Calculated properties

crystal & space group & system & functional & remark & result \\
\hline
TiNb7N8 & P2/m & - & WC & - & density of states within about 0.4 eV of the Fermi level 0.434 states/eV per atom \\
Al1 Cu1 O6 Ti2 & R3 & - & PBEsol & doubtful & hole mass (harmonic mean over directions) 4.170 m_e \\
Nb1 O5 Ta1 & Pm & at 4 GPa & PBE & - & calculated smallest direct gap 2.589 eV \\
SnWS2Se2 & P3m1 & - & r2SCAN+rVV10 & - & density of states within about 0.2 eV of the Fermi level 0.204 states/eV per atom; shear modulus (Hill average) 26.84 GPa; Young's modulus (Hill average) 66.42 GPa; elastic constant C11 150.6 GPa; elastic constant C12 36.76 GPa; elastic constant C13 13.97 GPa \\
WMoO6 & P21 & +1% biaxial strain in the (001) plane & PBEsol & - & longest distance from O to its first shell of neighbours 2.069 Å; strain normal to the (001) plane -0.239 % \\
Na3BaLuSe4 & P-43m & +1.5% uniaxial strain along [001] & HSE06@PBE & - & calculated band gap 3.21 eV \\
Mo1 S5 Zr1 & Pm & - & PET-OMAD-S (machine-learned potential) & - & lowest optical phonon at the zone centre (negative if imaginary) -94.38 cm⁻¹ \\
Sn2S2SeTe & P3m1 & +2% biaxial strain in the (0001) plane & PBE & - & density of states within about 0.2 eV of the Fermi level 0.225 states/eV per atom \\